{"compound": "potassium calcium trichloride (KCaCl₃)", "space_group": "Cmcm", "system": "neutral Cl vacancy (V_Cl) (site 1 of 2), 30-atom cell", "method": "r2SCAN+D4", "total spin magnetic moment of the cell [μB]": 1, "highest spin moment of any atom [μB]": 0.060}
{"compound": "PtAu3", "space_group": "Pmmm", "system": "(110) surface, 9.3 Å film", "method": "HSE06", "density of electronic states g(E) within roughly 0.2 eV on either side of the Fermi level [states/eV per atom]": 0.298}
{"compound": "CoCuO₃", "space_group": "R3̄", "method": "CHGNet 0.3.0 (machine-learned potential)", "elastic stiffness constant C44 [GPa]": 20.42, "polycrystalline Poisson's ratio ν (Hill average)": 0.405, "v_L (polycrystal) [km s⁻¹]": 5.138, "transverse sound velocity v_t of the polycrystalline aggregate [km s⁻¹]": 2.051, "elastic Debye temperature θ_D [K]": 327.5}
{"compound": "In₄Se₃S", "space_group": "P2/m", "method": "HSE06+D3", "mean interlayer spacing ⟨d⟩ [Å]": 8.560}
{"compound": "KIrS₂(112̄0)", "space_group": "P3̄m1", "system": "7.3 Å film", "method": "r2SCAN+SOC", "remark": "doubtful: it includes the strain energy of another functional's geometry", "surface energy per unit area [J/m²]": 0.91}
{"compound": "MgPd₇As₂Te₂", "space_group": "I4/mmm", "system": "Te-site S (S_Te), 1 in 4", "method": "PET-MAD-S 1.6 (machine-learned potential)", "substitutional energy [eV]": 0.56}
{"compound": "Cs₂Sb(110)", "space_group": "Pnma", "system": "8.8 Å film", "method": "r2SCAN+D3(BJ)-ATM", "electron affinity χ [eV]": 1.34}
{"compound": "strontium monofluorophosphate (SrPO₃F)", "space_group": "P2₁/c", "system": "(001) face, 6.9 Å film", "method": "HSEsol", "computed VBM–CBM gap [eV]": 6.62}
{"compound": "MgNi₄O₈", "space_group": "R3̄m", "system": "O-site Se (Se_O) (3-fold site), 1 in 16", "method": "PBEsol", "remark": "not the ground state", "substitutional energy [eV]": 1.35}
{"compound": "Sc₃SnN₂", "space_group": "P6₃/mmc", "method": "SG4", "density of electronic states g(E) within roughly 0.4 eV on either side of the Fermi level [states/eV per atom]": 0.260}
{"compound": "Ba4MgIn", "space_group": "P4/mmm", "system": "(110) surface, 9.0 Å film", "method": "HSE06", "E_vac − E_F [eV]": 2.60}
{"compound": "zircon-type hafnium(IV) silicate", "system": "Hf-site vanadium, 25% V", "method": "PBEsol+SOC", "total spin magnetic moment of the cell [μB]": 1, "highest spin moment of any atom [μB]": 0.999, "max. abs. orbital moment on a single atom [μB]": 0.036}